Simulation summary

Within DFT-PBE, MnS (manganese sulfide) (P-43m, No. 215) is found to have a net magnetic moment of 1.25 μB per atom. IMnSe (Pmmn, No. 59) was studied in DFT-r2SCAN, where its volume equals 29.8 Å³ per atom. FeGeNi (Cmcm, No. 63) was studied in DFT-r2SCAN, where its net magnetic moment equals 0.00 μB per atom. CuB9N9I (P3) was studied in r2SCAN+rVV10, where its volume equals 11.0 Å³ per atom. Within DFT-r2SCAN, antiperovskite CFe3Sn is found to have a formation energy of 0.17 eV per atom. Nd3Os2P6Ru4 (I4/mmm, No. 139) was studied in DFT-r2SCAN, where its bulk modulus equals 102 GPa. L12 Ir3Pa was studied in DFT-r2SCAN, where its density equals 20.00 g/cm³, its energy above competing phases equals -222 meV/atom, its cohesive energy equals 7.83 eV/atom and its states at Fermi level equals 0.42 per eV per atom. In the lab, Pa (body-centred tetragonal, I4/mmm) shows a density of 15.382 g/cm³. Pa (protactinium) (R-3m, No. 166) was studied in optB86b-vdW, where its density equals 15.58 g/cm³ and its states at Fermi level equals 2.11 per eV per atom.